DFT results

* aqueous cleavage of the Si-N bond of Si(NHSiH3)2F-NHSiH3 (a cluster model of silicon nitride) by water (helped by NH4⁺), explicit solvation by 3 further H2O, 1 mol dm⁻³ etchant, by an associative mechanism: r2SCAN-D4/SMD//B3LYP-D4 (remark: this method missed its lab check) Gibbs energy of the reactant complex relative to the separated reactants (25 °C) 27.4 kJ/mol, Gibbs energy of the first transition state relative to the separated reactants (Si-O forms, 25 °C) 52.7 kJ/mol, Gibbs energy of the first intermediate relative to the separated reactants (adduct, 25 °C) 39.5 kJ/mol, Gibbs energy of the second intermediate relative to the separated reactants (adduct, 25 °C) 61.7 kJ/mol, Gibbs energy of the third intermediate relative to the separated reactants (adduct, 25 °C) 62.9 kJ/mol, Gibbs energy of the fourth intermediate relative to the separated reactants (adduct, 25 °C) 12.3 kJ/mol
* a-InGaZnO4, In atom (bonded to 6 O at 2.13 to 2.52 Å), sample 1, generated by quenching, no defect introduced: HSE06 on r2SCAN geometries (remark: such values missed their lab check, which had only other elements; a learned potential made the glass) quadrupole coupling C_Q of ¹¹⁵In 175 MHz
* gas-phase ligand-exchange reaction SiH2I2 + AlCl3 → SiHClI2 + AlHCl2: transition-state theory with Eckart tunneling on CCSD(T)//ωB97X-D3(BJ) (remark: not checked against measurements; its basis overbinds saddles with such heavy atoms, so the barrier is probably too low) log10 of the rate constant in cm³ molecule⁻¹ s⁻¹ (100 °C, high-pressure limit) -25.3, log10 of the rate constant in cm³ molecule⁻¹ s⁻¹ (200 °C, high-pressure limit) -23.2, log10 of the rate constant in cm³ molecule⁻¹ s⁻¹ (300 °C, high-pressure limit) -21.9, log10 of the rate constant in cm³ molecule⁻¹ s⁻¹ (400 °C, high-pressure limit) -20.9
* H-covered 4H-SiC(000-1), reaction SiH4(g) + H* → SiH3* + H2(g) (exchange with a surface group; the molecule's Si atom gives one of its own H atoms to the leaving group, and takes the surface's) at a surface C atom, 0.98 nm² cell: r2SCAN+rVV10 (remark: an unconfirmed saddle) zero-point correction to the activation barrier (from the adsorbed state) -0.25 eV, zero-point correction to the transition-state energy (relative to the separated reactants) -0.23 eV
* C2H4* → CH2CH* + H* on W(110): optB88-vdW//rev-vdW-DF2 (remark: not checked against measurements) reaction energy (each species adsorbed separately) -0.61 eV
* amorphous In-Ga-Zn oxide (In:Ga:Zn = 3:1:1), O atom (bonded to 3 In and 1 Ga; 3.31 Å from the defect) at an O vacancy (charge +2; the missing O was bonded to 2 In, 1 Ga and 1 Zn; nearest metals Zn at 2.1 Å, In at 2.4 Å, Ga at 2.5 Å, In at 2.7 Å and Zn at 3.3 Å): r2SCAN meta-GGA (remark: such values missed their lab check; a learned potential made the glass; includes a lasting rearrangement of the glass) quadrupole coupling C_Q of ¹⁷O -1.15 MHz, field-gradient asymmetry η 0.73
* H-terminated Si(111) (one H per top-layer Si atom), Xe atom (no bond to the surface) of reacted XeF2 (split into Xe (with no bond to the surface), F (on Si) and HF (with H from the slab, with no bond to the surface)), adsorption density 0.87 nm⁻²: HSE06 ΔSCF on r2SCAN+rVV10 geometries (remark: its lab check passed, but had no case like this; other products may be lower) core-level Xe 3d5/2 binding energy (from the vacuum level of the adsorbate-free surface, calibrated to one measured line) 675.13 eV
* ruthenium in P6_3/mmc, hexagonal, C diffusing interstitially, highest saddle point on the [001] migration path, C adjacent to 3 Ru: r2SCAN meta-GGA shortest C-Ru distance 1.84 Å, distance of C from the nearest ideal Ru site 1.56 Å, length of C's hop 2.13 Å
* asymmetric Σ3 (22-1)/(001) tilt boundary about [1-10] in face-centred cubic rhodium: r2SCAN meta-GGA radius of the largest interstitial hole, to the nearest nucleus 2.03 Å
* interstitial Ru in amorphous Ti47N33O20, atom relaxed after insertion at the largest voids, unweighted mean over sites: PBEsol on r2SCAN geometries (remark: not checked against measurements; a learned potential made the glass) solution energy (against bulk Ru) 1.48 eV
* electron-induced heterolytic cleavage HfCl3(OSiH3) → HfCl2(OSiH3)⁺ + Cl⁻ in the gas phase: B2GP-PLYP-D3(BJ)//ωB97X-D3(BJ) (remark: not checked against measurements) thermochemical threshold energy at 0 K 9.05 eV
* interstitial Mo atom inside a free-standing 2H-MoS2 monolayer at +4% biaxial strain: HSE06 hybrid DFT (remark: not checked against measurements) binding energy of the free neutral atom to the sheet (positive if bound) 2.48 eV